Calculated properties

Crystal, Symmetry, Theory, Result
Ca3AsBr2Cl, No. 123, r²SCAN+rVV10, ΔE_hull 6 meV/atom; E_coh 4.14 eV atom⁻¹; density ρ 3.27 g/cc
ordered Sr0.5Ca0.5TiO3, No. 26, r2SCAN, me* along a 0.72 mₑ; electron mass parallel to the c-axis 1.2 mₑ; electron effective mass along b 1.4 mₑ
BiInTeS2, P21/m, r²SCAN+rVV10, zz component of the Bi electric-field-gradient tensor in its principal axis system 22.4 ×10²¹ V/m²; asymmetry parameter of the electric field gradient at Bi 0.96; Bi quadrupolar coupling magnitude 228 MHz; max. NQR freq. (Bi) 35.1 MHz; zz component of the In electric-field-gradient tensor in its principal axis system -13.5 ×10²¹ V/m²; asymmetry parameter of the electric field gradient at In 0.29
B2 RuTa, No. 221, r2SCAN, ωp 6.41 eV; root-mean-square Fermi velocity 5.01 ×10⁵ m/s; product of resistivity and mean free path 6.45 ×10⁻¹⁶ Ω m²; transport spin polarization 33 %
Au2SnF8, P-1, r²SCAN+rVV10, minimum Au–F interatomic distance 1.90 Å; minimum Sn–F interatomic distance 1.91 Å
ScPdZnIn, F-43m, r2SCAN, Im ε_inter at ħω = 0.5 eV 21; Im ε_inter at ħω = 0.75 eV 16; Im ε_inter at ħω = 1 eV 14; Im ε_inter at ħω = 1.25 eV 36; Im ε_inter at ħω = 1.5 eV 44; Im ε_inter at ħω = 2 eV 12
RbAg2IBr2, P21/m, r²SCAN+rVV10, zz component of the I electric-field-gradient tensor in its principal axis system 29.4 ×10²¹ V/m²; asymmetry parameter of the electric field gradient at I 0.26; I quadrupolar coupling magnitude 490 MHz; max. NQR freq. (I) 145 MHz
PdP3O9, No. 2, r2SCAN, bulk/shear modulus ratio 0.97; speed of sound (longitudinal) 4.57 km/s; speed of sound (transverse waves) 3.01 km/s; mean sound velocity vm 3.30 km/s; Debye temperature 408 K; minimum phonon thermal conductivity 1.0 W/(m K)
cuspidine-type Ga2La4O9, -, r2SCAN, "mh* (28° from c) 13 mₑ; b-axis hole mass mh,b 16 mₑ; mh at 28° to the (100) plane normal 18 mₑ"
AuYO3, No. 11, HSE06, calculated smallest direct gap 2.75 eV; calculated Eg (with SOC) 2.77 eV; calculated SOC-corrected minimum direct gap 2.86 eV
K2Ag2US4, C2/m, r2SCAN, "b-axis hole mass mh,b 0.91 mₑ; hole effective mass at 22° from the normal to the ab plane 9.6 mₑ; m*h (∥ [10−1]) 32 mₑ"
Nb4Ca3O12F2, No. 166, r2SCAN, formation energy per atom -3.25 eV atom⁻¹